Calculated properties

formula  symmetry  system  functional  remark  result
LaPdRuSn2  I-4m2  -  PBE  -  lowest optical-branch frequency at the BZ center (negative for an imaginary mode) 70.73 cm^-1
ordered Sn0.5Si0.5O2  P321  -  r²SCAN  doubtful  unit cell dimension a 5.299 Å
ScYO3  C2/m  neutral Sc vacancy (VSc), relative to the pure elements, supercell of 30 atoms  PBEsol  -  formation energy 11.79 eV
B20 RhGe  P213  (001) surface, 9.7 Å film  PBEsol  -  mean distance to the closest neighbouring atom 2.476 Å; extent of the slab's atomic coordinates along the surface normal 7.961 Å; minimum distance between any two atoms 2.449 Å
AlVSe4  C2  -  PBEsol  -  unit cell dimension a 7.723 Å; b-axis lattice constant 10.13 Å; unit cell dimension c 5.461 Å; D_calc 4.328 g/cm³; mean distance to the closest neighbouring atom 2.299 Å; average distance from Al to its 4 nearest neighbors 2.407 Å
Sn2HfGeN4  Cm  Sb-for-Ge substitution (SbGe), 1-in-4 replacement  LDA  doubtful: the moment doesn't fit the electron count, so bands are partly filled on this k-mesh  net magnetic moment of the simulation cell (spin only) 0.846 μB; highest spin magnetic moment among all atomic sites 0.105 μB
CaHfCd6  P4/mmm  neutral Cd vacancy (VCd) (site 1 of 2), 32 atoms/cell  PBEsol  -  density of states within about 0.4 eV of the Fermi energy 0.637 states/eV per atom
Ga3AlAs3Sb  P3m1  Si substituting for Ga (site 3 of 3), 1 in 12  PW91  doubtful: it includes the strain energy of another functional's geometry  substitution energy 1.24 eV
CoAgSn2  Pmn21  -  PBE  -  density of states within about 0.2 eV of the Fermi energy 0.424 states/eV per atom
sulvanite Cu3VS4  P-43m  -  LAK  -  hole conductivity effective mass (directional harmonic mean) 0.828 m_e
ordered Ga0.5Al0.5Bi  P3m1  neutral Al vacancy (VAl), relative to the pure elements, supercell of 36 atoms  PET-OMat-S (machine-learned potential)  -  formation energy 0.91 eV
InGaPSb  R3m  (11-20) slab, 6.4 Å thick film  HSE06+D3(BJ)  -  calculated minimum vertical band gap 1.121 eV